crystal & symmetry & case & theory & density of states within about 0.2 eV of the Fermi level [states/eV per atom] & spin polarisation near the Fermi level [%] & largest spin moment on one atom [μB] \\
\hline
Fe$_2$PdNi & No. 123 & +3% biaxial strain in the (001) plane, other dimensions held & vdW-DF-C09 & 0.689 & -55.41 & 2.849 \\